Simulation summary

1. monoclinic hafnium(IV) oxide, Ta–Al defect pair (TaHf–AlHf), charge +1, spin 1/2, about C1 symmetry, nucleus: O with 1 Al at 2.08 Å and 2 Hf at 2.28 to 2.31 Å, with the most spin: HSE06 (remark: a lower, rearranged state exists) principal component of A(¹⁷O) with the smallest absolute value 76.9 MHz, ¹⁷O principal hyperfine coupling constant (middle by magnitude) 77.8 MHz, ¹⁷O A-tensor eigenvalue of largest magnitude -306 MHz, core correction A1c to the ¹⁷O Fermi-contact hyperfine coupling 109 MHz
2. cubic magnesium monoxide [Fm3̄m], vacancy–Ti defect pair (VMg–TiMg), charge -2, spin 1, about C2v symmetry, nucleus: O with 6 Mg at 2.09 to 2.11 Å, 4.65 Å from the atom with the most spin, mean of 4 alike: HSE06 principal component of A(¹⁷O) with the smallest absolute value -0.29 MHz, ¹⁷O principal hyperfine coupling constant (middle by magnitude) -0.30 MHz, ¹⁷O A-tensor eigenvalue of largest magnitude -0.69 MHz, core correction A1c to the ¹⁷O Fermi-contact hyperfine coupling 0.02 MHz
3. corundum (aluminum(III) oxide), Zn–N defect pair (ZnAl–NO), charge -1, spin 1/2, about C1 symmetry, nucleus: O with 4 Al at 1.85 to 1.99 Å, 2.63 Å from the atom with the most spin: HSE06 principal component of A(¹⁷O) with the smallest absolute value -5.57 MHz, ¹⁷O principal hyperfine coupling constant (middle by magnitude) -5.60 MHz, ¹⁷O A-tensor eigenvalue of largest magnitude -23.1 MHz, core correction A1c to the ¹⁷O Fermi-contact hyperfine coupling 4.48 MHz
4. m-zirconium(IV) oxide, Sr–N defect pair (SrZr–NO), charge +2, spin 1/2, on the O site with 3 Zr at a mean 2.09 Å, about C1 symmetry, nucleus: O with 1 N at 1.36 Å and 3 Zr at 2.26 to 2.42 Å, 1.36 Å from the atom with the most spin: HSE06 principal component of A(¹⁷O) with the smallest absolute value 7.30 MHz, ¹⁷O principal hyperfine coupling constant (middle by magnitude) 9.71 MHz, ¹⁷O A-tensor eigenvalue of largest magnitude -58.0 MHz, core correction A1c to the ¹⁷O Fermi-contact hyperfine coupling 15.9 MHz
5. hexagonal lanthanum sesquioxide [P3̄m1], vacancy–Si defect pair (VO–SiLa), charge 0, spin 1/2, on the O site with 4 La at a mean 2.39 Å, about Cs symmetry, nucleus: O with 4 La at 2.33 to 2.43 Å, 2.43 Å from the atom with the most spin, mean of 2 alike: HSE06 (remark: this charge is never the stable one) principal component of A(¹⁷O) with the smallest absolute value 0.91 MHz, ¹⁷O principal hyperfine coupling constant (middle by magnitude) 1.26 MHz, ¹⁷O A-tensor eigenvalue of largest magnitude -9.85 MHz, core correction A1c to the ¹⁷O Fermi-contact hyperfine coupling 2.43 MHz
6. beta-gallium sesquioxide, K replacing Ga (KGa), charge +2, spin 2, on the Ga site with 4 O at a mean 1.84 Å, about C1 symmetry, nucleus: O with 2 Ga at 1.87 to 1.96 Å and 1 K at 2.36 Å, 3.69 Å from the atom with the most spin: HSE06 (remark: a lower, rearranged state exists; the ground state is unsure) principal component of A(¹⁷O) with the smallest absolute value 15.7 MHz, ¹⁷O principal hyperfine coupling constant (middle by magnitude) 16.2 MHz, ¹⁷O A-tensor eigenvalue of largest magnitude -76.8 MHz, core correction A1c to the ¹⁷O Fermi-contact hyperfine coupling 26.2 MHz
7. hafnon (hafnium(IV) silicate), Ti–P defect pair (TiHf–PSi), charge 0, spin 1/2, about C2v symmetry, nucleus: O with 1 Si at 1.63 Å, 1 Ti at 2.09 Å and 1 Hf at 2.21 Å, 2.09 Å from the atom with the most spin, mean of 2 alike: HSE06 principal component of A(¹⁷O) with the smallest absolute value 3.01 MHz, ¹⁷O principal hyperfine coupling constant (middle by magnitude) 5.78 MHz, ¹⁷O A-tensor eigenvalue of largest magnitude 7.68 MHz, core correction A1c to the ¹⁷O Fermi-contact hyperfine coupling -0.04 MHz
8. tetragonal zirconium(IV) silicate [I4₁/amd], H–P defect pair (Hᵢ–P_Si), charge -1, spin 1/2, about C1 symmetry, nucleus: O with 1 Si at 1.61 Å and 2 Zr at 2.19 to 2.23 Å, 2.23 Å from the atom with the most spin: HSE06 (remark: this charge is never the stable one) principal component of A(¹⁷O) with the smallest absolute value 2.75 MHz, ¹⁷O principal hyperfine coupling constant (middle by magnitude) 7.61 MHz, ¹⁷O A-tensor eigenvalue of largest magnitude 8.04 MHz, core correction A1c to the ¹⁷O Fermi-contact hyperfine coupling 0.51 MHz